formula & space group & case & theory & remark & result \\
\hline
orthorhombic Al$_{2}$WTi & Pmmm, #47 & applied [001]–[010] shear of +6.75% & DFT (r2SCAN) & - & density of states within about 0.2 eV of the Fermi level 0.467 states/eV per atom; mean Fermi velocity 4.485 10⁵ m/s; energy relative to the unstrained cell 27.25 meV/atom; shear stress 8.325 GPa \\
hexagonal Ga$_{2}$Nb & P6/mmm, #191 & - & DFT (r2SCAN) & - & density of states within about 0.2 eV of the Fermi level 0.496 states/eV per atom; mean Fermi velocity 4.638 10⁵ m/s \\
tetragonal Fe$_{2}$Cr$_{2}$C & P4/mmm, #123 & - & DFT-PBEsol & doubtful: the average over energy may be far from the value at the Fermi level itself, and can even change the other way & density of states within about 0.2 eV of the Fermi level 0.885 states/eV per atom \\
cubic AlGaMo$_{6}$ & Pm$\bar{3}$, #200 & - & DFT-PBE & - & density of states within about 0.2 eV of the Fermi level 0.442 states/eV per atom \\
hexagonal Ga$_{2}$SbCl & P$\bar{6}$m2, #187 & - & DFT (LDA) & - & density of states within about 0.2 eV of the Fermi level 0.242 states/eV per atom \\
rhombohedral Bi & R-3m & -1.5% uniaxial strain along [1-100] & PW91 & doubtful & density of states within about 0.2 eV of the Fermi level 0.081 states/eV per atom \\
rhombohedral SnCuNi$_{2}$ & R3m, #160 & (0001)-plane biaxial strain: +2% & LDA (VWN) & - & density of states within about 0.2 eV of the Fermi level 0.521 states/eV per atom \\
Ni6InAs & P4/mmm & -1.2% biaxial strain in the (100) plane & WC & doubtful & density of states within about 0.2 eV of the Fermi level 0.579 states/eV per atom \\
WVS4 & P-6m2 & +0.5% uniaxial strain along [1-100] & DFT-PBE & - & density of states within about 0.2 eV of the Fermi level 0.277 states/eV per atom; spin polarisation near the Fermi level -42.70 %; largest spin moment on one atom 0.810 μB \\
Ge2PdNiSi4 & Pm & - & DFT-PBEsol & - & density of states within about 0.2 eV of the Fermi level 0.291 states/eV per atom \\
Ti2SiGe & Pmmm & +0.8% uniaxial strain along [100] & DFT-PBE & - & density of states within about 0.2 eV of the Fermi level 0.576 states/eV per atom \\
rhombohedral Hg$_{4}$S$_{3}$Se & R$\bar{3}$m, #166 & under 1.5 GPa pressure & DFT-PBE & - & density of states within about 0.2 eV of the Fermi level 0.456 states/eV per atom \\